Computed values

According to PBE0-D3(BJ) on r2SCAN+rVV10 geometries, the reaction Si-H + H2S → Si-SH + H2 of one molecule with one Si-H bond in Si$_{36}$N$_{22}$C$_{28}$H$_{54}$ model of a-SiCN:H at 39 at% H (at one 1.5 Å Si–H bond selected for a low transition-state energy, attacked Si coordinated by 2 H, 1 N and 1 C, leaving H by 1 Si) (remark: not checked against measurements; the glass is a bond-switching model) has an energy of the molecule beside the bond before it reacts (relative to the free gas and the empty glass) of -0.47 eV.

At the PBE0-D3(BJ) on r2SCAN+rVV10 geometries level, the reaction Si-O + HF → Si-F + H-O of one molecule with one Si-O bond in organosilicate glass (SiCOH) with CH3/Si = 2/3 (Si$_{27}$C$_{18}$O$_{45}$H$_{54}$ model) (one bond selected for low E$_{TS}$, r = 1.63 Å, θ(Si–O–Si) = 134°, nearest neighbors of attacked Si: 3 O and 1 C, of leaving O: 2 Si) (remark: not checked against measurements; the glass is a bond-switching model) shows an energy of the molecule beside the bond before it reacts (relative to the free gas and the empty glass) of -0.38 eV.

According to r2SCAN on r2SCAN+rVV10 geometries, the reaction Si-O + H2O → Si-OH + H-O of one molecule with one Si-O bond in a-SiO$_{2}$ after densification (one scissile bond of 1.65 Å selected for a low-lying transition state, with 4 O around the target Si and 2 Si around the leaving O, whose other bond is at 123° to it) (remark: not checked against measurements; the glass is a bond-switching model) has an energy of the molecule beside the bond before it reacts (relative to the free gas and the empty glass) of -0.28 eV.

According to r2SCAN+rVV10, the reaction Si-Si + HCl → Si-Cl + H-Si of one molecule with one Si-Si bond in hydrogenated amorphous silicon carbide (SiC:H) with 42% H (modelled as Si40C44H60) (at one 2.4 Å bond picked as typical, with the attacked Si bonded to 1 H, 1 C and 2 Si, and the leaving Si to 3 C and 1 Si at angles of 89°, 111° and 119° to the bond) (remark: not checked against measurements; the glass is a bond-switching model) has an energy of the molecule beside the bond before it reacts (relative to the free gas and the empty glass) of -0.20 eV.

At the r2SCAN on r2SCAN+rVV10 geometries level, the reaction Si-O + HF → Si-F + H-O of one molecule with one Si-O bond in glassy Si$_{2}$N$_{2}$O (one bond selected for low E$_{TS}$, r = 1.63 Å, θ(Si–O–Si) = 120°, nearest neighbors of attacked Si: 3 O and 1 N, of leaving O: 2 Si) (remark: not checked against measurements; a learned potential made the glass) shows an energy of the molecule beside the bond before it reacts (relative to the free gas and the empty glass) of -0.42 eV.

At the PBE0-D3(BJ) on r2SCAN+rVV10 geometries level, the reaction Si-C + H2O → Si-OH + H-C of one molecule with one Si-C bond in organosilicate glass (SiCOH) with 25% of the bridging O atoms replaced by CH$_{2}$ (Si$_{32}$C$_{16}$O$_{48}$H$_{32}$ supercell) (single site chosen for a low-energy transition state: bond length 1.84 Å, Si under attack with 2 O and 2 C neighbors, departing C with 2 H and 2 Si neighbors and angles to the bond of 105°, 113° and 122°) (remark: not checked against measurements; the glass is a bond-switching model) shows an energy of the molecule beside the bond before it reacts (relative to the free gas and the empty glass) of -0.38 eV.